DFT results

## wurtzite GaN with Sr on 8.33% of the cation sites and Zr on 8.33% of the cation sites, stress-free, one quasi-random Ga40Sr4Zr4N48 cell
LDA results
remark: not checked against measurements
static permittivity perpendicular to c (at fixed strain): 11.32
static permittivity along c (at fixed strain): 13.23